DFT results

PBE run on Li8S3O (space group Pm-3m), +1.5% biaxial strain in the (001) plane finished: density = 1.670 g/cm³, mean distance to the nearest neighbour = 2.286 Å, shortest distance from S to its first shell of neighbours = 2.434 Å, longest distance from S to its first shell of neighbours = 2.441 Å, strain normal to the (001) plane = -0.510 %